Computed values

Calculations on a single Cu adatom on Mo(100) with RPBE (remark: the same calculation in r2SCAN+rVV10 missed its lab check on barriers; probably depends on the cell's size) yield a barrier for exchange with a surface atom of 1.094 eV.
Calculations on CH2NH2 on Al-terminated Al3Ti(110) with RPBE//rev-vdW-DF2 (remark: the same calculation in rev-vdW-DF2 missed its lab check) yield a formation energy (against CH4(g), NH3(g) and H2(g)) of 1.15 eV.
Calculations on oxygen vacancy (V_O) close to the interface between amorphous Al2O3 and amorphous InGaZnO4 (2.4 Å into the amorphous InGaZnO4 from interface 1, total charge 0, reaction: the O vacancy + H2 → 2 H on its cations) with r2SCAN (remark: one path at one site in one model; the H2 is bound to the site; may include a change elsewhere in the stack; the start is hardly a minimum; the reactants have a lower arrangement; not checked against measurements) yield a forward barrier of 0.00 eV and a reaction energy (final less initial state) of -1.50 eV.
Calculations on the reaction O-[C3H9Si]* + Hf(NMe2)4 → O-Hf(NMe2)3* + [C3H9Si]NMe2 (Hf(NMe2)4 = tetrakis(dimethylamido)hafnium) at a full inhibitor layer of (dimethylamino)trimethylsilane (bound by SiMe3(NMe2) + H* → SiC3H9* + C2H7N; 2.7 per nm²) on amorphous MoO3, OH coverage 4.1 nm⁻² (native MoOx model) (1.46 nm² cell) with rev-vdW-DF2//r²SCAN+rVV10 (remark: not checked against measurements; its electronic state is in doubt; one patch of a glass that a learned potential made) yield a reaction energy (from the separated reactants to the separated products) of -0.59 eV.
With rev-vdW-DF2, we obtain for decomposition of surface-bound cyclo[CH(SiI2)CHCHCHCH] to surface cyclopentadienyl and surface SiI2 on NiSi(111) terminated by both Ni and Si (remark: not checked against measurements; the surface itself rearranges; a bond is so stretched that an adsorbate may be little more than its pieces) a reaction energy (each species adsorbed separately) of -0.35 eV.
Calculations on interstitial O in a heterostructure of amorphous Ta2O5 between TiN(001) electrodes (1.9 Å from the electrode's outer plane at interface 2, 8.6×10¹³ per cm²) with HSE06 (remark: one site in one model; not checked against measurements) yield a formation energy at the electrode's Fermi level (against O2 molecules) of -2.77 eV.
With ωB97M-V//ωB97X-D3(BJ), we obtain for F-atom loss on electron ionization of gaseous SiF2I2 (products: SiFI2⁺ + F + 2 e⁻) (remark: not checked against measurements) a thermochemical threshold energy at 0 K of 13.99 eV.
Calculations on an Al atom (bonded to H and 2 C) of gaseous hydridodimethylaluminium (AlHMe2) (isolated molecule) with r²SCAN ΔSCF on r²SCAN+rVV10 geometries (remark: its lab check passed, but lacked some of these elements) yield a core-level Al 2p3/2 binding-energy shift (relative to Al bonded to 3 Cl in gaseous AlCl3) of -2.84 eV, an initial-state part of the Al 2p3/2 shift (relative to Al bonded to 3 Cl in gaseous AlCl3) of -3.06 eV and a final-state (screening) part of the Al 2p3/2 shift (relative to Al bonded to 3 Cl in gaseous AlCl3) of 0.22 eV.